{"formula": "TiV₃", "sg": "Immm", "case": "ISPIN = 1", "xc": "r2SCAN meta-GGA", "volume [Å³ per atom]": 14.2}
{"formula": "LaCu2O4", "sg": "C2/c", "xc": "r2SCAN meta-GGA", "remark": "the magnetic order is undecided", "magnetic moment [μB per atom]": 0.00}
{"formula": "Pd₈Ga₂Te", "sg": "C2/m", "xc": "r2SCAN meta-GGA", "shear modulus [GPa]": 32, "Young's modulus [GPa]": 88}
{"formula": "MgPd5Ag2", "sg": "I4/mmm", "xc": "r2SCAN meta-GGA", "volume [Å³ per atom]": 15.6}